tetragonal MgF₂(110)/cubic CdF₂(110) interface by r2SCAN+rVV10 with HSE06 band edges -> valence offset (film less substrate) -0.650 eV, conduction offset (film less substrate) 3.76 eV
Sb₄As₃ in R3̄m by r2SCAN+rVV10 -> work of adhesion to MgO(001) by r2SCAN+rVV10 0.33 J/m²
hexagonal NbN(101̄2)/orthorhombic SrSnO₃(010) stack, coincidence cell 2 by r2SCAN+rVV10 -> shortest distance across 2.01 Å, interface dipole 0.671 eV
cubic CaS(100)/zinc-blende BeTe(100) interface by r2SCAN+rVV10 with HSE06 band edges -> valence offset (film less substrate) -2.00 eV, conduction offset (film less substrate) -0.991 eV
junction between β-Al₀.₅In₀.₂₅Ga₁.₂₅O₃ and β-Al₁.₅Ga₀.₅O₃ on a (010) β-Al₀.₂₅Ga₁.₇₅O₃ substrate by a dielectric-dependent hybrid+SOC -> electron barrier from the first layer into the second 1.27 eV, calculated first layer's gap 5.19 eV, calculated second layer's gap 6.71 eV
Ta6BeGe2 in P-62m by PBEsol -> density 14.41 g/cm³, energy above competing phases 83 meV/atom, states at Fermi level 1.12 per eV per atom
delta-HfN by r2SCAN -> bulk modulus 284 GPa [experiment: bulk modulus = 306 GPa (rock salt)]
cubic NaF(100)/fluorite CaF₂(111) interface by r2SCAN+rVV10 with HSE06 band edges -> valence offset (film less substrate) 0.198 eV, conduction offset (film less substrate) -0.459 eV
tetragonal CaHI(001)/trigonal CaMg₂Sb₂(0001) stack by r2SCAN+rVV10 -> work of separation 0.261 J/m², shortest distance across 3.15 Å, interface dipole -0.584 eV
PtSi/InGaAs₂(001) Schottky contact by r2SCAN -> interface energy 0.776 J/m²
orthorhombic YGe(001)/cubic SrO(100) stack, coincidence cell 2 by r2SCAN+rVV10 -> shortest distance across 2.21 Å, interface dipole 2.02 eV
ZrNb₃Re₄ in Im3̄m by r2SCAN -> shear modulus 122 GPa, Young's modulus 315 GPa